First-principles data

With HSE06 on r2SCAN geometries, we obtain for SiGe (F-43m) with Ga replacing 3.7% of the Si atoms (8.7×10²⁰ cm⁻³) (periodically doped ordered alloy, neutral impurities, r2SCAN cell parameters from before doping, excluding SOC) (remark: not checked against measurements) a VBM position above E_F of 0.334 eV and an E_CBM − E_F of 1.315 eV.